Relaxed structures from a DFT study of an O vacancy holding one H in amorphous In-Sb oxide (In:Sb = 5:1)

They can include metastable forms and reference structures, such as a clean host or a free molecule. Learned potentials proposed many of the starting structures, and made any amorphous part.

A periodic cell (HIn50O99Sb10, charge +1), relaxed in HSE06:
160
Lattice="12.8477 0 0 0 12.8477 0 0 0 12.8477" pbc="T T T"
In 1.98 0.024 0.007
O 5.482 5.54 0.119
O 5.686 2.757 0.27
In 10.133 10.222 0.297
O 11.941 4.667 0.406
O 7.171 0.295 0.524
O 3.726 8.011 0.706
O 4.645 11.979 0.665
In 6.635 11.017 0.752
Sb 0.817 3.938 0.862
In 10.073 4.093 0.871
O 0.332 11.977 1.043
In 4.119 4.277 1.075
In 8.445 7.441 1.121
O 9.959 12.274 1.178
In 11.745 0.602 1.355
O 2.555 3.055 1.479
O 8.637 9.493 1.609
O 2.566 10.277 1.635
O 0.161 2.216 1.765
O 6.384 7.391 1.785
Sb 0.518 10.174 1.795
In 6.948 1.943 1.903
O 2.643 0.223 2.01
O 0.928 8.261 1.988
O 11.457 10.015 2.029
Sb 3.812 11.59 2.33
O 0.884 5.016 2.502
O 9.954 7.136 2.529
O 5.987 3.835 2.572
In 2.935 7.728 2.586
O 3.9 5.796 2.694
O 5.61 10.795 2.691
O 8.789 1.562 2.753
O 9.428 4.165 2.817
In 1.919 1.892 2.989
In 9.316 12.457 3.128
O 5.461 1.114 3.199
In 12.841 6.817 3.206
In 5.975 5.811 3.264
In 9.844 9.014 3.405
O 11.383 0.108 3.497
O 0.752 10.831 3.622
In 9.693 5.753 4.098
O 3.826 8.831 4.101
O 3.683 11.858 4.234
O 1.829 6.997 4.279
O 7.88 9.06 4.342
In 5.785 9.389 4.261
In 9.267 2.697 4.441
In 5.301 2.874 4.423
O 3.089 2.983 4.445
O 7.659 6.278 4.366
O 11.898 8.546 4.397
O 7.795 12.131 4.398
O 11.545 2.731 4.457
In 11.69 10.72 4.493
O 1.056 1.007 4.608
In 2.82 5.153 4.575
O 11.754 5.848 4.66
In 5.742 12.582 4.712
O 5.046 4.886 4.987
O 7.278 2.534 5.123
Sb 11.963 0.994 5.196
In 1.811 11.774 5.283
O 9.726 7.422 5.591
O 5.906 7.813 5.714
O 9.679 4.313 5.819
Sb 7.852 7.714 5.785
O 6.043 10.822 5.846
O 10.131 0.984 5.894
In 11.93 4.175 5.91
In 2.742 8.264 5.895
O 12.512 12.09 5.963
O 1.228 4.388 6.06
O 5.11 1.125 6.176
In 1.963 2.429 6.217
In 11.74 7.428 6.208
In 8.278 11.302 6.183
O 3.256 6.225 6.444
O 1.782 10.056 6.401
In 5.43 5.937 6.748
O 12.731 1.897 6.8
O 2.389 0.322 6.857
O 8.028 9.288 7.022
In 6.988 2.085 7.104
O 0.81 7.669 7.088
H 11.141 10.088 7.081
O 7.582 6.474 7.221
O 7.739 0.152 7.465
O 6.446 4.081 7.537
O 11.803 5.57 7.467
O 11.364 9.236 7.51
O 9.924 11.408 7.49
In 8.601 4.73 7.598
O 4.107 8.713 7.581
O 3.383 2.67 7.734
In 1.577 5.794 7.716
In 5.847 9.957 7.744
Sb 4.071 0.843 7.862
In 9.803 0.668 8.043
In 0.652 9.501 8.119
O 8.848 2.646 8.188
In 0.542 0.391 8.265
O 4.806 11.859 8.279
In 9.405 9.777 8.631
O 5.647 1.631 8.834
O 5.028 6.101 8.764
O 0.739 11.352 9.003
O 7.489 10.758 9.171
In 5.314 4.017 9.301
O 2.494 7.008 9.261
Sb 4.233 7.816 9.338
O 2.978 0.534 9.444
O 11.441 0.617 9.356
O 0.69 2.118 9.446
O 5.951 8.685 9.418
In 6.847 12.717 9.428
O 0.934 4.915 9.491
In 11.714 4.971 9.46
O 9.453 5.162 9.505
O 9.023 8.531 10.129
O 12.55 9.173 10.099
O 3.361 9.429 10.155
In 3.694 11.516 10.178
O 8.538 0.845 10.309
In 8.89 2.992 10.335
O 11.021 3.227 10.367
In 2.436 2.4 10.503
O 7.012 3.93 10.47
O 3.647 4.033 10.466
O 11.466 6.567 10.757
Sb 12.203 1.791 10.878
In 2.326 5.701 10.912
In 7.236 9.453 10.886
In 12.735 11.181 10.948
O 5.526 12.252 10.949
In 9.321 6.692 10.968
O 4.324 7.161 11.224
O 0.457 0.279 11.406
O 10.751 11.324 11.506
Sb 12.346 8.045 11.621
O 2.299 11.166 11.702
O 1.272 7.4 11.816
O 0.717 2.881 11.936
O 7.319 7.514 12.014
In 9.179 0.013 12.101
O 3.3 1.338 12.051
In 2.604 9.109 12.124
O 8.157 10.885 12.163
In 5.265 0.854 12.389
O 10.972 1.371 12.361
In 7.056 4.307 12.465
O 10.676 8.238 12.539
O 5.703 9.446 12.473
O 8.694 2.996 12.584
O 0.307 9.657 12.638
O 2.25 5.002 12.838
O 8.876 5.668 12.824
Sb 5.474 7.513 12.814
